DFT results

Calculations on a neutral Mo vacancy in 3R-MoTe2 [R3m] (36-atom cell) with rVV10 (remark: doubtful: the moment doesn't fit the electron count, so bands are partly filled on this k-mesh) yield a net spin magnetization integrated over the cell of 1.714 μ_B and a maximum spin magnetic moment on a single atom of 0.329 μ_B.

With PBE, we obtain for tin dioxide (0001) [P3₁21] (slab thickness = 8.3 Å) an electron affinity χ of 5.49 eV. Measurements on SnO2 (P42/mnm) find an electron affinity of 4.8 eV.